Within DFT-PBEsol, hexagonal NaHg2 (space group #191) is found to have a magnetic moment per atom of 0.00 μB per atom.

Within r²SCAN+D4, monoclinic VO2(OH) (space group #9) is found to have a magnetic moment per atom of 0.00 μB per atom.

trigonal Ga2AlSe3Br2 (space group #164) was studied in r²SCAN+D4, where its magnetic moment per atom equals 0.00 μB per atom.

α-Ga4GeO8 (space group C2/m) was studied in DFT-r2SCAN, where its magnetic moment per atom equals 0.00 μB per atom.

Within DFT-r2SCAN, BaGeP2S6 (space group P21) is found to have a magnetic moment per atom of 0.00 μB per atom.

Within r²SCAN+rVV10, tetragonal RbZnP (space group #129) is found to have a magnetic moment per atom of 0.00 μB per atom.

Within r²SCAN+rVV10, trigonal Li3LaSb2 (space group #164) is found to have a magnetic moment per atom of 0.00 μB per atom.

Within DFT-r2SCAN, LaPtGe2 (space group Cmcm) is found to have a magnetic moment per atom of 0.00 μB per atom.